First-principles data

Within r2SCAN, neutral interstitial Mn (Mn_{i}) in Mg14MnBi in P-6m2, no. 187 (32-atom cell, from the pure elements) is found to have an energy of formation of 2.36 eV. Within r2SCAN, the NiZn2Al6 (10-10) surface in P-62m, no. 189 (17.9 Å film) (remark: doubtful: the k-mesh, or the interpolation on it, may be too coarse) is found to have a DOS within ~0.2 eV of EF of 0.286 states/eV per atom.